{"compound": "scandium tantalate (ScTaO₄)", "space_group": "No. 31", "system": "(100) facet, 7.8 Å thick layer", "method": "HISS+SOC", "theoretical VBM–CBM gap [eV]": 6.8}
{"compound": "YTaAl(100) slab", "space_group": "No. 129", "system": "8.1 Å thick layer", "method": "HSE12", "theoretical VBM–CBM gap [eV]": 0.0}
{"compound": "Nb₆VPd", "space_group": "No. 139", "method": "HSE06", "theoretical VBM–CBM gap [eV]": 0.0}
{"compound": "Ti₄SiC₂S", "space_group": "No. 187", "method": "LDA", "theoretical VBM–CBM gap [eV]": 0.0}